First-principles data

SrPt2In3 [Cmcm, orthorhombic] was studied in DFT (r2SCAN), where its interband ε_2 at 0.5 eV equals 37, its interband ε_2 at 0.75 eV equals 35, its interband ε_2 at 1 eV equals 30, its interband ε_2 at 1.25 eV equals 22, its interband ε_2 at 1.5 eV equals 19 and its interband ε_2 at 2 eV equals 20. La3ZrAs4 [Cmmm] was studied in r²SCAN+rVV10, where its interband ε_2 at 3 eV equals 10 and its interband ε_2 at 5 eV equals 8.8. Ag2Se [Fm-3m, cubic] was studied in DFT (r2SCAN), where its interband ε_2 at 3 eV equals 4.2 and its interband ε_2 at 5 eV equals 7.3. Within r²SCAN+rVV10, Ba2Pt4SnBi3 [P-4m2, tetragonal] is found to have an interband ε_2 at 3 eV of 8.8 and an interband ε_2 at 5 eV of 8.2. Within DFT (r2SCAN), Ir2MnGa [Fm-3m] is found to have an interband ε_2 at 3 eV of 20 and an interband ε_2 at 5 eV of 10. Sr2Pd6AlSi [C2/m, monoclinic] was studied in DFT (r2SCAN), where its interband ε_2 at 3 eV equals 10 and its interband ε_2 at 5 eV equals 3.8. Within r²SCAN+rVV10, NH4InI3 [Pmm2, orthorhombic] is found to have an interband ε_2 at 3 eV of 2.7 and an interband ε_2 at 5 eV of 3.6. Y3CuGa12 [P4/mmm, tetragonal] was studied in DFT (r2SCAN), where its interband ε_2 at 3 eV equals 16 and its interband ε_2 at 5 eV equals 6.1. U3Si [Pm-3m] was studied in DFT (r2SCAN), where its interband ε_2 at 0.5 eV equals 136, its interband ε_2 at 0.75 eV equals 84, its interband ε_2 at 1 eV equals 79, its interband ε_2 at 1.25 eV equals 71, its interband ε_2 at 1.5 eV equals 51 and its interband ε_2 at 2 eV equals 32. Within DFT (r2SCAN), BaNi2Rh [Pmmn, orthorhombic] is found to have an interband ε_2 at 0.5 eV of 69, an interband ε_2 at 0.75 eV of 53, an interband ε_2 at 1 eV of 32, an interband ε_2 at 1.25 eV of 27, an interband ε_2 at 1.5 eV of 22 and an interband ε_2 at 2 eV of 13. Within DFT (r2SCAN), Sr3YZn4 [P4/mmm] is found to have an interband ε_2 at 3 eV of 6.2 and an interband ε_2 at 5 eV of 4.9. Within DFT (r2SCAN), RhPdGa [I4mm] is found to have an interband ε_2 at 0.5 eV of 35, an interband ε_2 at 0.75 eV of 34, an interband ε_2 at 1 eV of 33, an interband ε_2 at 1.25 eV of 32, an interband ε_2 at 1.5 eV of 24 and an interband ε_2 at 2 eV of 18. Within DFT (r2SCAN), Cu3Ag [R-3m, rhombohedral] is found to have an interband ε_2 at 3 eV of 5.9 and an interband ε_2 at 5 eV of 5.4. Mg8Pt2Ag [C2/m, monoclinic] was studied in DFT (r2SCAN), where its interband ε_2 at 3 eV equals 4.3 and its interband ε_2 at 5 eV equals 2.6. MgAgInSn [Cm, monoclinic] was studied in DFT (r2SCAN), where its interband ε_2 at 3 eV equals 15 and its interband ε_2 at 5 eV equals 2.7. TbCoSi [P4/nmm] was studied in DFT (r2SCAN), where its interband ε_2 at 3 eV equals 9.2 and its interband ε_2 at 5 eV equals 8.9. MgZr2Zn2 [P4/mbm] was studied in DFT (r2SCAN), where its interband ε_2 at 0.5 eV equals 46, its interband ε_2 at 0.75 eV equals 38, its interband ε_2 at 1 eV equals 35, its interband ε_2 at 1.25 eV equals 31, its interband ε_2 at 1.5 eV equals 30 and its interband ε_2 at 2 eV equals 20. Within DFT (r2SCAN), PtCu2Zn [Pmmn] is found to have an interband ε_2 at 3 eV of 9.1 and an interband ε_2 at 5 eV of 6.3. Within DFT (r2SCAN), La4InGe2 [I-42d, tetragonal] is found to have an interband ε_2 at 3 eV of 11 and an interband ε_2 at 5 eV of 8.3. Nb2CuGa [P4/mmm] was studied in DFT (r2SCAN), where its interband ε_2 at 0.5 eV equals 63, its interband ε_2 at 0.75 eV equals 45, its interband ε_2 at 1 eV equals 27, its interband ε_2 at 1.25 eV equals 22, its interband ε_2 at 1.5 eV equals 20 and its interband ε_2 at 2 eV equals 19. Within DFT (r2SCAN), Mg3Rh4B2 [P2/m, monoclinic] is found to have an interband ε_2 at 3 eV of 9.8 and an interband ε_2 at 5 eV of 6.4. Y4Rh7Sb6 [Im-3m] was studied in DFT (r2SCAN), where its interband ε_2 at 0.5 eV equals 34, its interband ε_2 at 0.75 eV equals 38, its interband ε_2 at 1 eV equals 28, its interband ε_2 at 1.25 eV equals 30, its interband ε_2 at 1.5 eV equals 22 and its interband ε_2 at 2 eV equals 19. Fe3Al [Pm-3n] was studied in DFT (r2SCAN), where its interband ε_2 at 0.5 eV equals 74, its interband ε_2 at 0.75 eV equals 39, its interband ε_2 at 1 eV equals 24, its interband ε_2 at 1.25 eV equals 25, its interband ε_2 at 1.5 eV equals 27 and its interband ε_2 at 2 eV equals 21. RhZnIn [P-62m, hexagonal] was studied in DFT (r2SCAN), where its interband ε_2 at 3 eV equals 9.5 and its interband ε_2 at 5 eV equals 11.